Task: estimate the PBEsol result for Cu substituting for Pt (Cu_Pt) (next to 4 Mn and 8 Pt) in YMnPt6 (space group P4/mmm, tetragonal) (substituted fraction x = 1/24).
Answer: substitution energy E_sub 0.27 eV

Task: estimate the r2SCAN+rVV10+SOC result for Te substituting for S (Te_S) in hexagonal GaS (substituted fraction x = 1/16) (remark: doubtful: it includes the strain energy of another functional's geometry).
Answer: substitution energy E_sub 1.23 eV

Q: What does OFR2 give for Zn substituting for Ni (Zn_Ni) (14-fold site) in Ni3B (space group Cmcm, orthorhombic) (substituted fraction x = 1/18) (remark: doubtful: it includes the strain energy of another functional's geometry)?
A: The substitution energy E_sub is 0.13 eV.

Task: estimate the HSE06 result for Sb substituting for Hg in AgHg2TlS4 (space group I-42m) (1 in 8) (remark: doubtful: it includes the strain energy of another functional's geometry).
Answer: substitution energy E_sub 1.59 eV